Simulation summary

Task: estimate the HSE06 result for a missing silicon atom in zincblende SiGe (ordered alloy, lowest-energy configuration for each charge state) (remark: the spin is unsure; not checked against measurements).
Answer: change in formation energy at a hydrostatic volume change of -1.5% (charge -1, Fermi level at the valence band top) -108 meV, change in formation energy at a hydrostatic volume change of +1.5% (charge -1, Fermi level at the valence band top) 84 meV, change in formation energy at +2% biaxial strain in the (001) plane in the most favourable orientation (charge -1, Fermi level at the valence band top) -124 meV, change in formation energy at -1% strain under uniaxial stress along [110] in the most favourable orientation (charge -1, Fermi level at the valence band top) -130 meV and change in formation energy at +1% strain under uniaxial stress along [110] in the most favourable orientation (charge -1, Fermi level at the valence band top) -27 meV